the reaction Ru(PhEt)(chd)* → Ru(chd)* + PhEt* on Ru(0001) precovered with 7.5 CO per nm² (1.59 nm² cell, PhEt: ethylbenzene, chd: 1,3-cyclohexadiene) was studied in rev-vdW-DF2 (remark: this method missed its lab check on clean surfaces' barriers; DFT didn't follow the whole path; the saddle is mainly another motion than the bond's breaking), where its transition-state energy relative to the adsorbed reactant equals 1.16 eV.

HF₂⁻-induced splitting of Si(OSiH₃)(OH)₂-OSiH₃ (SiO₂ model cluster) at its Si–O bond under aqueous conditions (2 further explicit waters, etchant at 1 mol/L, associative path) was studied in ωB97M-V/SMD//B3LYP-D4 (remark: this method missed its lab check), where its gas-phase electronic term ΔE‡_gas of the Gibbs energy of activation at 25 °C equals -97.2 kJ mol⁻¹, its implicit solvation contribution to the free energy barrier at 25 °C equals 74.7 kJ mol⁻¹, its vibrational zero-point term in the activation Gibbs energy at T = 25 °C equals 12.7 kJ mol⁻¹, its thermal enthalpy correction to ΔG‡ (excluding ZPE) at 25 °C equals -0.3 kJ mol⁻¹ and its −TΔS contribution to ΔG‡ at 25 °C equals 53.4 kJ mol⁻¹.

An Al atom (in AlCl2; bonded to 2 Cl, and to 2 N of the surface) of the adsorbed product of the step N-H* + AlCl3 → N-AlCl2* + HCl on TiN(111), with a full layer of NH in the places of the next N (coverage 1.08 per nm²) was studied in r²SCAN on r²SCAN+rVV10 geometries (remark: an idealized termination; the product may have lower forms), where its ground-state q_Bader(Al) equals 2.40 e, its QTAIM charge of Al in the presence of the core hole, including the hole's charge equals 2.54 e and its Bader electrons gained by the adsorbate upon core-hole creation (overestimates the charge transfer) equals 0.62.

Within ωB97M-V/C-PCM//B3LYP-D4 with no outer waters, C₃H₃N₂⁻ binding to [Co(H₂O)₆]³⁺ in water (giving [Co(C₃H₄N₂)(OH)(H₂O)₄]²⁺ + H₂O) (ligand, in any protonation state: imidazole) (remark: the same calculation in ωB97M-V/SMD missed its lab check) is found to have a binding constant expressed as log10 K at 25 °C of 44.5.

RhOCp adsorbed on Rh(100) was studied in rev-vdW-DF2 (remark: a bond is so stretched that an adsorbate may be little more than its pieces), where its length of the Rh–O bond in the adsorbed state equals 1.85 Å.

Within BEEF-vdW on rev-vdW-DF2 geometries, an ordered monolayer of the carboxylic acid C7HF5O2 (R-COOH → RCOO* + H*, R = pentafluorophenyl, H* on a surface anion) on adsorbate-free monoclinic ZrO₂(1̄11) surface (remark: not checked against measurements; a small difference, which magnifies errors) is found to have a grafting energy per additional molecule between grafting densities of 2.25 and 3.38 nm⁻² (negative = favourable) of -2.3 eV.

Within r²SCAN ΔSCF on r²SCAN+rVV10 geometries, a W atom (in F4H3N2W; bonded to 4 F and 2 N, and to O of the surface) of the adsorbed product of the step O-WF5* + N2H4 → O-WF4(NHNH2)* + HF (earlier: WF6 binds at O-H and loses F as HF) on OH-terminated α-cristobalite SiO₂(101) bearing 4.9 single Si–OH groups per square nanometer (coverage 0.61 per nm²) (remark: not checked against measurements; the product may have lower forms; less sure for a transition metal in a compound) is found to have an initial-state contribution to the W 4f7/2 core-level shift relative to W bonded to 6 F in gas-phase WF₆ of -1.87 eV.

An O atom (bonded to 3 Ga; 3.42 Å from the defect) at interstitial H (charge -1; as H on metal; nearest metals Ga at 1.6 Å, Ga at 1.6 Å, Ga at 2.5 Å, Ga at 3.1 Å and Ga at 3.3 Å) in In-Ga-Zn oxide (amorphous, 1:4:1 metal atomic ratio) was studied in HSE06 on r²SCAN geometries (remark: such values missed their lab check; a learned potential made the glass; usually not the lowest form at this charge; includes a lasting rearrangement of the glass), where its ¹⁷O QCC (C_Q) equals 3.50 MHz.

Within ωB97M-V/SMD//B3LYP-D4, the aqueous oxidation of the Si-H bond of SiH₂(SiH₃)-H (a cluster model of silicon) by H₂O₂ with NH₃ (3 further explicit waters, etchant at 1 mol/L, its parts already together, multistep oxidation) (remark: this method missed its lab check) is found to have a gas-phase electronic term ΔE‡_gas of the Gibbs energy of activation at 25 °C of 67.9 kJ mol⁻¹, an implicit solvation contribution to the free energy barrier at 25 °C of -10.2 kJ mol⁻¹, a vibrational zero-point term in the activation Gibbs energy at T = 25 °C of 4.7 kJ mol⁻¹, a thermal enthalpy correction to ΔG‡ (excluding ZPE) at 25 °C of -0.5 kJ mol⁻¹ and a −TΔS contribution to ΔG‡ at 25 °C of 50.8 kJ mol⁻¹.

interstitial oxygen near the interface between amorphous Al₂O₃ and monolayer MoS₂ (2.1 Å into the amorphous Al2O3 from interface 1, bonded to 1 Al + 1 O at charge +2, bonded to 2 Al + 1 H at charge -2) was studied in HSE06+D3(BJ) (remark: one site in one model; a metastable level; includes a wider rearrangement of the stack; not converged with the cell's size; an unsure charge correction; its depth differs with its charge; this method missed its lab check), where its Et − EV (+2/+1, ML MoS₂) equals 1.15 eV, its ε(+2/+1) below the CBM of monolayer MoS₂ equals 0.97 eV, its +2/+1 trap level above the valence band edge of amorphous Al₂O₃ equals 1.79 eV and its E_CBM(a-Al₂O₃) − ε(+2/+1) equals 3.65 eV.

A Cl atom (in Cl3Si; bonded to Si; Cl-Si 2.07 Å; one of 2 alike) of the adsorbed product of the step Si2Cl6 → SiCl3* + SiCl3* (SiCl3 = trichlorosilyl) on bare (101̄0) face of AlN (coverage 1.08 per nm²) was studied in PBEsol ΔSCF on r²SCAN+rVV10 geometries (remark: not checked against measurements; the product may have lower forms), where its Cl 2p3/2 binding energy shift relative to Cl bonded to Si in gas-phase Si₂Cl₆ equals -2.15 eV.

An Al atom (in CH3Al; bonded to C, and to 3 F of the surface) of reacted AlHMe2 (split into CH3Al (on F) and CH4 (with no bond to the surface)) on monoclinic HfO₂(1̄11) fluorinated to 18.3 F atoms/nm² (coverage 0.76 per nm²) was studied in r²SCAN ΔSCF on r²SCAN+rVV10 geometries (remark: its lab check passed, but had no case like this; the surface is metastable, as it has a lower form; its calibration, in a metal, may not carry over; other products may be lower), where its Al 2p3/2 binding energy (referenced to the vacuum level of the adsorbate-free surface, calibrated to one measured line) equals 82.46 eV.

Within dielectric-dependent r²SCAN hybrid on r²SCAN geometries, Si substituting for Ga at the Ga-core Lomer edge dislocation in gallium phosphide (GaP) (F4̄3m, cubic) (Burgers vector 1/2⟨110⟩, line along ⟨110⟩, glide plane (001), core structure: 5/7 ring, one defect per 15.4 Å of line) (remark: the same calculation in r2SCAN missed its lab check in Si; includes the potential of a charged line, which depends on the cell; the crystal between the cell's cores is strongly sheared) is found to have a defect–dislocation binding energy for q = +1, positive for attraction of 1.17 eV.

gaseous Ge(OH)(OiPr) (name: hydroxo(isopropoxo)germanium) was studied in G0W0@ωB97X-D3(BJ)//ωB97X-D3(BJ) (remark: not checked against measurements), where its binding energy of the occupied level numbered 15 from the HOMO, degenerate sets counted once equals 22.6 eV, its binding energy of the occupied level numbered 16 from the HOMO, degenerate sets counted once equals 24.6 eV and its binding energy of the occupied level numbered 17 from the HOMO, degenerate sets counted once equals 30.5 eV.

Within DD-r²SCAN, a complex of a phosphorus-for-silicon substitution and the zirconium vacancy (PSi–VZr) in zircon (ZrSiO₄) (in its lowest form at each charge) (remark: not checked against measurements) is found to have a (3−/−) transition level above the valence band of 2.41 eV, a shift per unit pressure of the (-1/-3) defect level measured from the valence band edge, ET − EV of 16 meV/GPa and a rate of change with pressure of EC − ET for the (-1/-3) level of 11 meV/GPa.

Within r²SCAN+rVV10//rev-vdW-DF2, the decomposition of surface-bound Si₃H₈ to surface-bound SiH₃SiH₂SiH₂ and H on Si-terminated MnP-type RhSi(011) (b < a < c) bearing a Cl precoverage of 8.8 per nm² (1.58 nm² cell) (remark: the same calculation in rev-vdW-DF2 missed its lab check on clean surfaces' barriers; the barrier may be too low, as DFT didn't follow the whole path) is found to have a transition-state energy relative to the adsorbed reactant of 0.05 eV, a reverse barrier referenced to the products adsorbed separately of 1.68 eV and an apparent activation barrier, referenced to the gas-phase reactant of -0.78 eV.

Within a collision-limit estimate on PBE0-D3(BJ), the gas-phase reaction Ga(SiCl3)Cl2 → GaCl2 + SiCl3 (remark: not checked against measurements) is found to have an upper-bound log10 k(p→∞) at 400 °C, with k in s⁻¹ of -1.5.

Within r²SCAN ΔSCF on HSE06 geometries, a Zr atom (bonded to 6 O at 1.98 to 2.25 Å; 2.5 Å from the defect's centre; 6.5 Å into the orthorhombic Hf0.5Zr0.5O2 from the other interface) at an O vacancy (charge +2; 4.5 Å into the orthorhombic Hf0.5Zr0.5O2 from the interface) in a stack of orthorhombic Hf0.5Zr0.5O2(100) on amorphous SiO2 (remark: atoms' shifts narrowly missed their lab check; one small model of the interface; the alloy is an ordered stand-in; includes a wider rearrangement of the stack) is found to have a ΔEB(Zr 3d) relative to the mean defect-free o-Hf₀.₅Zr₀.₅O₂ line of 0.23 eV.

An O atom (bonded to 3 Al at 1.78 to 1.85 Å; 3.5 Å from the defect's centre; 1.4 Å into the amorphous Al2O3 from the interface at the N face (000-1) of GaN) at an N dangling bond (backed by three Ga) with O in place of the N (charge 0; 1.2 Å into the GaN from the interface at the N face (000-1) of GaN) in a stack of Al₂O₃ on (0001)-oriented GaN was studied in PBEsol ΔSCF on HSE06 geometries (remark: atoms' shifts narrowly missed their lab check; one small model of the interface; the glass has partly ordered), where its oxygen 1s binding energy minus its average over the interior of the amorphous Al₂O₃ lacking the defect equals 0.60 eV, its initial-state component of the O 1s binding-energy shift, referenced to the average peak position inside the pristine a-Al₂O₃ equals 0.75 eV and its screening contribution to the O 1s binding-energy shift with respect to the average inside the a-Al₂O₃ without the defect equals -0.15 eV.

Within r²SCAN + one-dimensional multiphonon theory with HSE06 coupling, a complex of the gallium vacancy and an interstitial hydrogen atom (V_Ga–Hᵢ) in β-Ga₂O₃ (C2/m, monoclinic) (on the Ga site with 4 O neighbours at a mean 1.84 Å, net spin 2 μB at charge 0 and 1 μB at charge -1, in a metastable form at charge 0) (remark: one charge is never the lowest (negative U); the spin is unsure; from an extrapolated curve; other routes probably dominate; such values missed their lab check badly, and real capture can be far faster) is found to have a direct NMP electron capture cross section, 300 K, charge state 0 of 1.6e-24 cm².

Within HSE06-D3(BJ)//r²SCAN+rVV10, the etch step *ZnF + HF(g) → *ZnF-F + H (on 1 S) (HF splitting its H-F bond; once the site has reacted with 1 HF) on bare ZnS(110) (zinc-blende phase) (1.22 nm² cell) (remark: not checked against measurements; a barrierless path may exist; a higher saddle may lie on the way; the saddle covers only a later part of the step) is found to have an activation barrier relative to the adsorbed state of 1.18 eV, an ETS relative to the separated reactants of 0.00 eV and an effective activation energy Ea,eff (largest uphill climb from any state to a later one) of 1.18 eV.

Within transition-state theory with Eckart tunneling on PBE0-D3(BJ)//ωB97X-D3(BJ), the gas-phase abstraction TaH3Cp2 + NH2 → TaH2Cp2 + NH3 (remark: not checked against measurements; overstated, as the saddle lies below the reactants; strong spin-orbit coupling is left out) is found to have a log10(k∞/cm³ molecule⁻¹ s⁻¹) at 100 °C of -10.7, a log10(k∞/cm³ molecule⁻¹ s⁻¹) at 200 °C of -11.1, a log10(k∞/cm³ molecule⁻¹ s⁻¹) at 300 °C of -11.3 and a log10(k∞/cm³ molecule⁻¹ s⁻¹) at 400 °C of -11.5.

Within r²SCAN + transition-state theory with a kT/h prefactor, an N vacancy near the interface of Si₃N₄ on the polar faces of Al₀.₂₅Ga₀.₇₅N (5.3 Å into the amorphous Si3N4 from interface 2, the N face, (000-1), of Al0.25Ga0.75N against Si3N4, total charge +2, reaction: H in the N vacancy → the vacancy + H on a nearby anion) (remark: one path at one site in one model; a route with other bond changes is lower; not checked against measurements) is found to have a log10(k_forward [s⁻¹]), ZPE included, at 125 °C of -9.3 and a log10(k_forward [s⁻¹]), ZPE included, at 400 °C of 0.0.

Within r²SCAN ΔSCF on r²SCAN+rVV10 geometries, an O atom (in C4H13N2OZr; bonded to H and Zr; accepting an H bond from O) of the adsorbed product of the step O-Zr(NMe2)3* + H2O → O-Zr(NMe2)2(OH)* + HNMe2 (earlier: Zr(NMe2)4 binds at O-H and loses NMe2 as HNMe2) on hydroxyl-terminated hexagonal La₂O₃(0001) with a surface OH density of 10.0 nm⁻² (coverage 0.83 per nm²) (remark: not checked against measurements; one of several forms of this termination; the surface is metastable, as it has a lower form; the product may have lower forms) is found to have an initial-state contribution to the O 1s core-level shift relative to O bonded to 2 H in gas-phase H₂O of -2.57 eV.

Within LAK with a full core hole on r²SCAN geometries, an O atom (neighbours Zn at 1.87 Å (which has 4 O), Ga at 1.97 Å (5 O), In at 2.13 Å (6 O), In at 2.34 Å (7 O)) in In-Ga-Zn oxide (amorphous, 3:1:2 metal atomic ratio) (defect-free, quenched sample 6, 1 eV broadening, energy scale calibrated to ZnO's measured peak) (remark: such values missed their lab check; a learned potential made the glass) is found to have a photon energy at which the O K-edge absorption cross section first reaches 0.25 Mb of 532.15 eV, an O K-edge absorption centroid position in the 528–548 eV window of 539.01 eV, a position of the 1st of 2 absorption peaks at the O K edge of 534.2 eV and an energy of the 2nd of 2 maxima in the oxygen K-edge X-ray absorption spectrum of 544.0 eV.

Within DFT-r2SCAN, a Zn atom (with a share of the trapped electrons; neighbours O at 1.98, 2.17 and 2.20 Å; nearest metal In at 2.58 Å; 1.57 Å from the defect) at an O vacancy with one H 3.0 Å away (charge -1; as H on metal; the missing O was bonded to 1 In, 1 Ga and 1 Zn; the metals nearest to the vacant site are Zn at 1.6 Å, In at 2.0 Å, Ga at 2.5 Å, Zn at 3.1 Å and Zn at 3.5 Å) in amorphous InGaZnO4 (cooled at 270 K/ps) (remark: a learned potential made the glass; it may ionize in a larger cell; metals trap two of the electrons, and in HSE06 such forms are almost never as stable as charge +1; includes a lasting rearrangement of the glass) is found to have an excess s-electron population in the atomic sphere over that of the same atom in the absence of the defect of 0.10.

Within G0W0@ωB97X-D3(BJ)//ωB97X-D3(BJ), gaseous Zr(tBu)(OMe)3 (name: (tert-butyl)trimethoxozirconium) (remark: not checked against measurements) is found to have a binding energy of the occupied level numbered 19 from the HOMO, degenerate sets counted once of 36.6 eV.

Within r²SCAN+rVV10, a loss peak (mostly the O-H stretch of hydrogen-bonded OH bonded to two Al and Hf) in the infrared difference spectrum (after less before, reacting groups only, field normal to the surface, 20 cm-1 line width) of the step O-H* + O-Hf(OH)3* → (O)2Hf(OH)2* + H2O (earlier: HfCl4 binds at O-H and loses Cl as HCl, then H2O replaces the grafted group's Cl with OH, releasing HCl (three times)) on hydroxyl-terminated α-Al₂O₃(0001) (15.3 μ-OH/nm²) (1.4 nm² cell) (remark: such values missed their lab check in r2SCAN+rVV10; the product may have lower forms) is found to have a harmonic frequency ω of 3442 cm-1.

Al on Ga's site near the interface of amorphous Al2O3 on amorphous InGaZnO4 (2.2 Å into the amorphous InGaZnO4 from interface 1, at a site bonded to 5 O) was studied in DFT-r2SCAN (remark: one site in one model; includes a wider rearrangement of the stack; involves a charge at which the stack's own anions bond to each other; the same calculation in HSE06 missed its lab check), where its effective electron correlation energy, U_eff, of the defect in charge state +1 equals -0.83 eV.

Within r²SCAN+rVV10 on rev-vdW-DF2 geometries, an ordered monolayer of the amine C6H7N (R-NH2 → RNH2*, R = phenyl) on clean Pd(111) (remark: not checked against measurements; r2SCAN+rVV10's magnetism here may be an artefact; a small difference, which magnifies errors; at one density or more, not every molecule is bonded to the surface) is found to have a grafting energy per additional molecule between grafting densities of 3.81 and 4.36 nm⁻² (negative = favourable) of -0.5 eV.

the TS for inward diffusion of B at Mo(100) (1.3 B atoms/nm², between its most stable site on the surface and that up to 2.15 Å deep) was studied in rev-vdW-DF2 (remark: the saddle leads to a state with a displaced host atom), where its max. host atom displacement equals 1.14 Å and its host-lattice strain energy equals 1.35 eV.

Within r²SCAN+rVV10, monoclinic (P21/c) ZrO2 with Sc on 6.25% of the cation sites and W on 3.12% of the cation sites (stress-free, one quasi-random Zr29Sc2WO64 cell) is found to have a mean strain-clamped static permittivity, electronic plus ionic of 20.2, a smallest principal component of the clamped static dielectric tensor of 16.3, an intermediate principal component of the static permittivity tensor (clamped) of 21.2 and a largest principal static εr at constant strain of 23.1.